Computed values

Crystal  Symmetry  System  Functional  Remark  Substitution energy E_sub [eV]
monoclinic TiTa2C2  C2/c  N substituting for C (N(C)), 1-in-12 replacement  PBEsol  -  -1.5
Ni2In-type MnCoGe  -  Ga substituting for Ge (Ga(Ge)), 1-in-12 replacement  HSE06  doubtful: it includes the strain energy of another functional's geometry  0.1
hexagonal Y10In3Te3  P-62m  Br substituting for Te (Br(Te)), 1-in-6 replacement  r2SCAN  -  1.1
rhombohedral CdZnTe2  R3m  Cu substituting for Zn (Cu(Zn)), 1-in-7 replacement  r²SCAN+D4  -  1.4